DFT results

| compound | space group | case | expt. | method | remark | result |
|---|---|---|---|---|---|---|
| Cd5OS4 | I-4m2 | - | - | BLYP | - | calculated band gap 0.8 eV |
| defect chalcopyrite HgAl₂Se₄ | No. 82 | - | - | PBEsol | - | shear modulus (Hill average) 20.21 GPa; Young's modulus (Hill average) 51.21 GPa; elastic constant C11 53.24 GPa; elastic constant C12 23.81 GPa; elastic constant C13 30.67 GPa; elastic constant C33 53.72 GPa |
| Al₄N₃As | No. 8 | - | - | r2SCAN | - | density 3.588 g/cm³; mean distance to the nearest neighbour 1.970 Å; lattice constant a 12.17 Å; lattice constant b 3.328 Å; lattice constant c 5.758 Å; β of the conventional cell 116.8 ° |
| wurtzite magnesium telluride | - | +4.5% shear deformation between [112̄0] and [11̄00] | unstrained MgTe (β, wurtzite, P63mc): static permittivity 6.1 | r²SCAN+D3(BJ)-ATM | - | static permittivity 7 |
| ordered In₀.₂₅Al₀.₇₅P₀.₅As₀.₅ | No. 38 | - | - | r²SCAN0 | - | volume 23 Å³ per atom |
| ordered Zr₀.₅Ti₀.₅Zn₂ | No. 216 | - | - | LDA | - | net moment 0.3 μB per atom |
| SnB₂TiO₆ | No. 148 | (112̄0) plane strained biaxially by -0.8% | - | PBEsol | - | energy relative to the unstrained cell 0.990 meV/atom; mean in-plane stress, positive in tension -1.815 GPa |
| beta-gallium oxide | - | -0.8% [100] uniaxial strain | - | r2SCAN | - | longest distance from Ga to its first shell of neighbours 2.079 Å; mean transverse strain 0.234 % |
| Ra₂SrBr₆ | No. 189 | in the Ba₂SrBr₆ lattice | - | PBE0 | - | calculated band gap 5.5 eV |
| ScAuF₄ | No. 123 | - | - | r2SCAN | - | lowest optical phonon at the zone centre (negative if imaginary) 35.64 cm⁻¹; mean electronic relative permittivity 3.352; long-wavelength refractive index (mean over directions) 1.831 |
| SnBi₂Se₂Te₂ | No. 160 | - | - | rVV10 | without LO-TO splitting | top optical phonon 155 cm⁻¹ |
| HfIn2Pt2 | C2/m | - | - | vdW-DF2 | doubtful: it includes the strain energy of another functional's geometry | energy of mixing from Hf3Pt2 and In3Pt2 in the P-3m1 structure -63.97 meV/atom |
| WCuAl | No. 151 | - | - | SevenNet-l3i5 (machine-learned potential) | - | elastic constant C44 45.89 GPa; Poisson's ratio (Hill average) 0.419; longitudinal speed of sound in a polycrystal 4.719 km/s; transverse speed of sound in a polycrystal 1.758 km/s; elastic Debye temperature 244.3 K |
| Cs₂Al₂P₂S | No. 12 | - | - | LDA | - | energy of formation -0.9 eV per atom |
| K₂NaIBr₂ | No. 71 | - | - | PBEsol | - | hole mass (harmonic mean over directions) 1.141 m_e; shear modulus (Hill average) 8.13 GPa; Young's modulus (Hill average) 20.74 GPa; highest zone-centre vibration of the computed cell 132.4 cm⁻¹; energy of mixing from K2NaI3 and K2NaBr3 in the Immm structure 6.366 meV/atom; Poisson's ratio (Hill average) 0.276 |
| La₂Ge₂Se | No. 166 | under 8 GPa pressure | - | mBEEF | - | density of states within about 0.2 eV of the Fermi level 0.324 states/eV per atom |